DFT results

SevenNet-0 (machine-learned potential) gives MnPt4Co3Ni (space group Imm2) a Voigt–Reuss–Hill shear modulus of 53.23 GPa, a VRH-averaged elastic modulus E of 146.4 GPa, a highest phonon frequency at q = 0 for the cell used in the calculation of 228.4 cm-1, an E_mix (ref. MnPt4Ni4 and MnPt4Co4, both I4/mmm) of 1.819 meV atom⁻¹, a polycrystalline Poisson's ratio ν (Hill average) of 0.375 and a longitudinal wave velocity of the polycrystalline aggregate of 4.255 km/s.
PET-OMat-S (machine-learned potential) predicts that Sc5Si2Te2 (space group Cmce) has a Voigt–Reuss–Hill shear modulus of 44.38 GPa, a VRH-averaged elastic modulus E of 109.8 GPa, a polycrystalline Poisson's ratio ν (Hill average) of 0.238, a longitudinal wave velocity of the polycrystalline aggregate of 5.293 km/s, a transverse acoustic velocity v_T in polycrystalline form of 3.105 km/s and an elastic Debye temperature θ_D of 368.6 K.
PET-OMAD-S (machine-learned potential) gives ordered Cu2SiSe2.5S0.5 (space group Cm) a Voigt–Reuss–Hill shear modulus of 30.29 GPa, a VRH-averaged elastic modulus E of 80.07 GPa, a highest phonon frequency at q = 0 for the cell used in the calculation of 427.8 cm-1, an E_mix (ref. Cu2SiS3 and Cu2SiSe3, both Cmc21) of 6.820 meV atom⁻¹, a polycrystalline Poisson's ratio ν (Hill average) of 0.322 and a longitudinal wave velocity of the polycrystalline aggregate of 4.710 km/s.
PBEsol gives ordered Cs0.5Rb0.5BrF (space group Cmcm) a Voigt–Reuss–Hill shear modulus of 7.78 GPa, a VRH-averaged elastic modulus E of 20.71 GPa, a highest phonon frequency at q = 0 for the cell used in the calculation of 288.1 cm-1, an E_mix (ref. RbBrF and CsBrF, both I4/mmm) of 5.993 meV atom⁻¹, a polycrystalline Poisson's ratio ν (Hill average) of 0.330 and a longitudinal wave velocity of the polycrystalline aggregate of 2.743 km/s.
PET-MAD-S 1.6 (machine-learned potential) gives Rb2K2ZnP2 (space group R3m) a Voigt–Reuss–Hill shear modulus of 8.07 GPa, a VRH-averaged elastic modulus E of 21.05 GPa, a highest phonon frequency at q = 0 for the cell used in the calculation of 418.9 cm-1, an E_mix (ref. K4ZnP2 and Rb4ZnP2, both R-3m) of 5.300 meV atom⁻¹, a polycrystalline Poisson's ratio ν (Hill average) of 0.304 and a longitudinal wave velocity of the polycrystalline aggregate of 3.408 km/s.
PET-OMAD-S (machine-learned potential) gives CaCu2Al (space group P63/mmc) a Voigt–Reuss–Hill shear modulus of 30.37 GPa, a VRH-averaged elastic modulus E of 76.50 GPa, a single-crystal elastic constant C11 of 148.5 GPa, a single-crystal elastic constant C12 of 49.52 GPa, a single-crystal elastic constant C13 of 18.89 GPa and a single-crystal elastic constant C33 of 61.50 GPa.
PBEsol+D3(BJ) predicts that MgS (space group F-43m) has a Voigt–Reuss–Hill shear modulus of 16.12 GPa, a VRH-averaged elastic modulus E of 44.35 GPa, a single-crystal elastic constant C11 of 70.78 GPa, a single-crystal elastic constant C12 of 54.09 GPa, a single-crystal elastic constant C44 of 24.98 GPa and a polycrystalline Poisson's ratio ν (Hill average) of 0.376.
MACE-MPA-0+D3(BJ) (machine-learned potential) predicts that GaAlSe3 (space group C2/m) has a Voigt–Reuss–Hill shear modulus of 16.29 GPa, a VRH-averaged elastic modulus E of 40.85 GPa and a polycrystalline Poisson's ratio ν (Hill average) of 0.254.
PET-OMat-S+D3(BJ) (machine-learned potential) predicts that ZrSnS4 (space group C2/c) has a Voigt–Reuss–Hill shear modulus of 22.93 GPa, a VRH-averaged elastic modulus E of 57.72 GPa and a polycrystalline Poisson's ratio ν (Hill average) of 0.259.
MACE-MPA-0 (machine-learned potential) predicts that Hf2TiCrC4 (space group C2/m) has a Voigt–Reuss–Hill shear modulus of 173.1 GPa, a VRH-averaged elastic modulus E of 419.7 GPa, a polycrystalline Poisson's ratio ν (Hill average) of 0.212, a longitudinal wave velocity of the polycrystalline aggregate of 7.005 km/s, a transverse acoustic velocity v_T in polycrystalline form of 4.234 km/s and an elastic Debye temperature θ_D of 629.4 K.
SOGGA predicts that RbMgAgTe2 (space group I-4m2) has a Voigt–Reuss–Hill shear modulus of 11.60 GPa, a VRH-averaged elastic modulus E of 29.90 GPa, a single-crystal elastic constant C11 of 54.17 GPa, a single-crystal elastic constant C12 of 9.96 GPa and a single-crystal elastic constant C13 of 12.91 GPa.
PET-MAD-S 1.6 (machine-learned potential) predicts that Ti6SiC2N2 (space group C2/m) has a Voigt–Reuss–Hill shear modulus of 134.7 GPa, a VRH-averaged elastic modulus E of 325.0 GPa, a highest phonon frequency at q = 0 for the cell used in the calculation of 642.2 cm-1, a polycrystalline Poisson's ratio ν (Hill average) of 0.207, a longitudinal wave velocity of the polycrystalline aggregate of 8.799 km/s and a transverse acoustic velocity v_T in polycrystalline form of 5.349 km/s.
PET-MAD-S 1.6 (machine-learned potential) predicts that ordered W0.5Mo0.5PSb (space group Cm) has a Voigt–Reuss–Hill shear modulus of 98.25 GPa, a VRH-averaged elastic modulus E of 238.7 GPa and a polycrystalline Poisson's ratio ν (Hill average) of 0.215.
PET-MAD-S 1.6 (machine-learned potential) predicts that Rh7Pt5 (space group C2/m) has a Voigt–Reuss–Hill shear modulus of 111.9 GPa, a VRH-averaged elastic modulus E of 291.3 GPa and a polycrystalline Poisson's ratio ν (Hill average) of 0.301.
EAM (force field) predicts that TiMo2 (space group I4/mmm) has a Voigt–Reuss–Hill shear modulus of 96.14 GPa, a VRH-averaged elastic modulus E of 248.8 GPa, a single-crystal elastic constant C11 of 329.6 GPa, a single-crystal elastic constant C12 of 146.4 GPa, a single-crystal elastic constant C13 of 144.0 GPa and a single-crystal elastic constant C33 of 289.4 GPa.
PET-MAD-S 1.6 (machine-learned potential) gives RuPdGa2 (space group P4/mmm) a Voigt–Reuss–Hill shear modulus of 76.01 GPa, a VRH-averaged elastic modulus E of 199.4 GPa, a single-crystal elastic constant C11 of 271.0 GPa, a single-crystal elastic constant C12 of 151.2 GPa, a single-crystal elastic constant C13 of 113.3 GPa and a single-crystal elastic constant C33 of 292.3 GPa.